Simulation summary

When the gas-phase reaction Al(NMe2)3 + NH3 → Al(NH2)(NMe2)2 + HNMe2 is calculated with r2SCAN-D4//PBE0-D3(BJ) (remark: not checked against measurements; the saddle lies below the separated products; the reactants first form a complex; the barrier from the reactants' complex may be much higher), the enthalpy of activation at 298 K (one step, relative to separated reactants) is -39.2 kJ/mol.

When the gas-phase reaction GeF4(NH2Me) → GeF4 + MeNH2 is calculated with ωB97M-V//PBE0-D3(BJ) (remark: not checked against measurements), the ΔH_diss(298 K) of the bond is 87.5 kJ/mol, the ΔG_rxn at 298 K and 1 bar is 43 kJ/mol, the ΔG_rxn at 500 K and 1 bar is 11 kJ/mol and the ΔG_rxn at 700 K and 1 bar is -20 kJ/mol.